Simulation summary

| Compound | Case | Theory | Remark | Initial-state Zn 1s binding energy relative to the average for zinc in the defect-free film [eV] | Initial-state zinc 1s core-electron binding energy minus that of the same atom without the defect [eV] |
|---|---|---|---|---|---|
| amorphous gallium zinc oxide with an atomic Ga:Zn ratio of 1:2 | Zn atom (bonded to 4 O; 3.25 Å from the defect) at an O vacancy holding one H (charge +1; as H on metal; the missing O was bonded to 4 Zn; nearest metals Zn at 1.7 Å, Zn at 2.0 Å, Zn at 2.2 Å, Zn at 2.7 Å and Zn at 3.2 Å) | DFT (r2SCAN) | not checked against measurements; a learned potential made the glass; without the cell's charged background, about 0.2 eV higher per unit of positive charge; with the core hole its sign may differ | -0.11 | 0.05 |
| amorphous oxide with a metal composition of In:Ga:Zn = 1:2:1 | Zn atom (bonded to 3 O; to 4 O without the defect; 1.72 Å from the defect) at an O vacancy (charge 0; the missing O was bonded to 1 In, 1 Ga and 1 Zn; nearest metals Ga at 1.7 Å, Zn at 1.7 Å, In at 2.9 Å, Ga at 3.1 Å and Ga at 3.2 Å) | DFT (r2SCAN) | not checked against measurements; a learned potential made the glass; includes a lasting rearrangement of the glass; with the core hole its sign may differ | 0.30 | 0.76 |
| amorphous indium zinc oxide with an atomic In:Zn ratio of 1:5 | Zn atom (neighbours O at 1.95, 1.96 and 2.03 Å; H at 1.68 Å; nearest metal Zn at 2.98 Å; 1.68 Å from the defect) at an O vacancy holding one H (charge +1; as H on metal; the missing O was bonded to 2 In and 2 Zn; nearest metals Zn at 1.9 Å, In at 2.2 Å, In at 2.4 Å, Zn at 2.7 Å and Zn at 3.6 Å) | DFT (r2SCAN) | not checked against measurements; a learned potential made the glass; without the cell's charged background, about 0.2 eV higher per unit of positive charge; with the core hole its sign may differ | 0.42 | 0.60 |
| amorphous gallium zinc oxide with an atomic Ga:Zn ratio of 2:1 | Zn atom (bonded to 4 O; 1.88 Å from the defect) at an O vacancy (charge +2; the missing O was bonded to 2 Ga and 1 Zn; nearest metals Zn at 1.9 Å, Ga at 2.5 Å, Ga at 2.8 Å, Ga at 2.8 Å and Ga at 3.2 Å) | DFT (r2SCAN) | not checked against measurements; a learned potential made the glass; without the cell's charged background, about 0.2 eV higher per unit of positive charge; with the core hole its sign may differ | 0.65 | 0.35 |
| amorphous oxide with a metal composition of In:Ga:Zn = 1:4:1 | Zn atom (neighbours O at 1.91, 2.18, 2.34 and 2.38 Å; H at 1.72 Å; nearest metal Ga at 2.97 Å; 1.72 Å from the defect) at an O vacancy holding one H (charge -1; as H on metal; the missing O was bonded to 1 In, 1 Ga and 1 Zn; nearest metals Zn at 2.2 Å, Ga at 2.2 Å, In at 2.5 Å, Ga at 2.8 Å and Zn at 3.1 Å) | DFT (r2SCAN) | not checked against measurements; a learned potential made the glass; it may ionize in a larger cell; metals trap two of the electrons, and in HSE06 such forms are almost never as stable as charge +1; without the cell's charged background, about 0.2 eV higher per unit of positive charge; with the core hole its sign may differ | 0.89 | 0.40 |
| amorphous Ga-Zn oxide (Ga:Zn = 1:1) | Zn atom (bonded to 4 O; 2.79 Å from the defect) at interstitial H (charge +1; as a hydroxyl; nearest metals Ga at 2.4 Å, Ga at 2.5 Å, Zn at 2.8 Å, Zn at 2.8 Å and Ga at 3.0 Å) | DFT (r2SCAN) | not checked against measurements; a learned potential made the glass; without the cell's charged background, about 0.2 eV higher per unit of positive charge; with the core hole its sign may differ | 0.35 | 0.25 |
| amorphous oxide with a metal composition of In:Ga:Zn = 3:2:1 | Zn atom (bonded to 4 O; 3.75 Å from the defect) at an O vacancy (charge +2; the missing O was bonded to 1 In, 1 Ga and 1 Zn; nearest metals Ga at 2.1 Å, Zn at 2.1 Å, In at 2.2 Å, Ga at 3.1 Å and Ga at 3.3 Å) | DFT (r2SCAN) | not checked against measurements; a learned potential made the glass; without the cell's charged background, about 0.2 eV higher per unit of positive charge; with the core hole its sign may differ | 0.19 | -0.03 |
| InGaZnO4 in the amorphous phase | Zn atom (bonded to 4 O; 3.03 Å from the defect) at an O vacancy holding one H (charge -1; as H on metal; the missing O was bonded to 3 In and 1 Zn; nearest metals In at 2.1 Å, In at 2.1 Å, In at 2.4 Å, Zn at 2.4 Å and Zn at 3.0 Å) | DFT (r2SCAN) | not checked against measurements; a learned potential made the glass; it may ionize in a larger cell; metals trap two of the electrons, and in HSE06 such forms are almost never as stable as charge +1; without the cell's charged background, about 0.2 eV higher per unit of positive charge; with the core hole its sign may differ | 0.23 | 0.08 |
| amorphous gallium zinc oxide with an atomic Ga:Zn ratio of 1:5 | Zn atom (bonded to 4 O and 1 H; to 4 O without the defect; 1.95 Å from the defect) at an O vacancy with one H 2.6 Å away (charge -1; as H on metal; the missing O was bonded to 1 Ga and 2 Zn; the metals nearest to the vacant site are Zn at 1.4 Å, Zn at 1.5 Å, Zn at 1.8 Å, Ga at 2.5 Å and Zn at 2.9 Å) | DFT (r2SCAN) | not checked against measurements; a learned potential made the glass; it may ionize in a larger cell; metals trap two of the electrons, and in HSE06 such forms are almost never as stable as charge +1; without the cell's charged background, about 0.2 eV higher per unit of positive charge; with the core hole its sign may differ | -0.10 | 0.07 |
| amorphous In-Zn oxide (In:Zn = 1:2) | Zn atom (neighbours O at 1.88, 1.96 and 2.02 Å; H at 1.68 Å; nearest metal Zn at 2.72 Å; 1.68 Å from the defect) at an O vacancy holding two H (charge +2; as one H on metal and a hydroxyl; the missing O was bonded to 1 In and 3 Zn; nearest metals Zn at 1.7 Å, In at 1.9 Å, Zn at 2.2 Å, Zn at 2.7 Å and In at 3.3 Å) | DFT (r2SCAN) | not checked against measurements; a learned potential made the glass; without the cell's charged background, about 0.2 eV higher per unit of positive charge; with the core hole its sign may differ | 1.08 | 0.94 |
| amorphous In-Ga-Zn oxide (In:Ga:Zn = 1:3:6) | Zn atom (bonded to 4 O and 1 H; to 4 O without the defect; 1.86 Å from the defect) at an O vacancy with one H 3.6 Å away (charge -1; as H on metal; the missing O was bonded to 4 Zn; the metals nearest to the vacant site are Zn at 1.6 Å, In at 1.6 Å, Zn at 1.9 Å, Zn at 3.3 Å and Zn at 3.5 Å) | DFT (r2SCAN) | not checked against measurements; a learned potential made the glass; metals trap two of the electrons, and in HSE06 such forms are almost never as stable as charge +1; without the cell's charged background, about 0.2 eV higher per unit of positive charge; with the core hole its sign may differ | 0.08 | 0.25 |
| amorphous In-Zn oxide (In:Zn = 2:1) | Zn atom (bonded to 4 O; to 5 O without the defect; 3.04 Å from the defect) at an O vacancy with one H 3.7 Å away (charge -1; as H on metal; the missing O was bonded to 1 In and 2 Zn; the metals nearest to the vacant site are Zn at 1.7 Å, In at 1.8 Å, Zn at 1.8 Å, Zn at 3.0 Å and In at 3.4 Å) | DFT (r2SCAN) | not checked against measurements; a learned potential made the glass; it may ionize in a larger cell; metals trap two of the electrons, and in HSE06 such forms are almost never as stable as charge +1; without the cell's charged background, about 0.2 eV higher per unit of positive charge; with the core hole its sign may differ | 0.15 | 0.64 |
| amorphous indium zinc oxide with an atomic In:Zn ratio of 1:1 | Zn atom (bonded to 4 O; 2.73 Å from the defect) at an O vacancy (charge +2; the missing O was bonded to 2 In and 2 Zn; nearest metals In at 2.1 Å, In at 2.2 Å, Zn at 2.4 Å, Zn at 2.7 Å and Zn at 3.3 Å) | DFT (r2SCAN) | not checked against measurements; a learned potential made the glass; without the cell's charged background, about 0.2 eV higher per unit of positive charge; with the core hole its sign may differ | 0.60 | 0.46 |
| amorphous In-Ga-Zn oxide (In:Ga:Zn = 1:3:2) | Zn atom (bonded to 5 O; 3.44 Å from the defect) at an O vacancy holding one H (charge -1; as H on metal; the missing O was bonded to 2 Ga and 1 Zn; nearest metals Ga at 1.6 Å, Zn at 1.7 Å, Ga at 1.9 Å, Ga at 2.9 Å and Zn at 3.4 Å) | DFT (r2SCAN) | not checked against measurements; a learned potential made the glass; it may ionize in a larger cell; metals trap two of the electrons, and in HSE06 such forms are almost never as stable as charge +1; without the cell's charged background, about 0.2 eV higher per unit of positive charge; with the core hole its sign may differ | 0.04 | -0.11 |
| amorphous indium zinc oxide with an atomic In:Zn ratio of 1:3 | Zn atom (bonded to 3 O; to 4 O without the defect; 2.13 Å from the defect) at an O vacancy with one H 4.1 Å away (charge -1; as H on metal; the missing O was bonded to 1 In and 3 Zn; the metals nearest to the vacant site are In at 1.4 Å, Zn at 1.8 Å, Zn at 2.1 Å, Zn at 2.7 Å and Zn at 3.3 Å) | DFT (r2SCAN) | not checked against measurements; a learned potential made the glass; it may ionize in a larger cell; metals trap two of the electrons, and in HSE06 such forms are almost never as stable as charge +1; without the cell's charged background, about 0.2 eV higher per unit of positive charge; with the core hole its sign may differ | 0.42 | 0.81 |
| amorphous In-Ga-Zn oxide (In:Ga:Zn = 2:3:1) | Zn atom (bonded to 5 O; 3.35 Å from the defect) at an O vacancy with one H 6.0 Å away (charge -1; as H on metal; the missing O was bonded to 1 In and 2 Ga; the metals nearest to the vacant site are In at 2.0 Å, Zn at 2.3 Å, Ga at 2.5 Å, Ga at 3.0 Å and In at 3.1 Å) | DFT (r2SCAN) | not checked against measurements; a learned potential made the glass; it may ionize in a larger cell; metals trap two of the electrons, and in HSE06 such forms are almost never as stable as charge +1; without the cell's charged background, about 0.2 eV higher per unit of positive charge; with the core hole its sign may differ | -0.45 | -0.10 |
| amorphous oxide with a metal composition of In:Ga:Zn = 2:1:2 | Zn atom (bonded to 4 O; 2.36 Å from the defect) at two interstitial H from a split H2 (charge 0; as one H on metal and a hydroxyl; the metals nearest to either H are In at 1.9 Å, Zn at 2.4 Å, Zn at 2.4 Å, Zn at 2.5 Å and Zn at 2.5 Å) | DFT (r2SCAN) | not checked against measurements; a learned potential made the glass; with the core hole its sign may differ | -0.26 | 0.20 |